Calculated properties

r2SCAN predicts that La3Mg9Ag2 [Immm] has a volume-normalized absorption cross section of a small nanosphere in water (400–700 nm) of 23 μm²/μm³ and a volume-normalized absorption cross section of a small nanosphere in water (700–1350 nm) of 4.7 μm²/μm³.
r2SCAN gives HfNiPd [I4mm] a plasma energy of 4.75 eV, an rms band velocity at the Fermi level of 4.41 ×10⁵ m/s, a λ × ρ0 of 10.5 ×10⁻¹⁶ Ω m², a lowest Drude plasma frequency of 3.55 eV, a ħω_p (max) of 5.24 eV and a ρλ product along the best axis of 8.84 ×10⁻¹⁶ Ω m².
r²SCAN+U gives CoTe6O13 [P-1] a Bader volume averaged over Co sites of 9.6 Å^3, a Bader volume averaged over Te sites of 16.6 Å^3 and a Bader volume averaged over O sites of 13.8 Å^3.
r2SCAN predicts that Sr2BiTaO6 [P4mm] has a m*_DOS (electrons) of 2.7 mₑ, an effective density of states in the conduction band at room temperature of 1.1e+20 cm^-3, a CB1–CB2 separation of 0.31 eV, a hole effective mass mh* of 0.45 mₑ, a mh* (DOS) of 1.8 mₑ and a valence band effective density of states Nv at room temperature of 6.2e+19 cm^-3.